First-principles data

cubic Sr2SbTaO6 in No. 225, pressure: 6 GPa
functional: r²SCAN
relative enthalpy ΔH vs. the R-3 polymorph: 96.22 meV atom⁻¹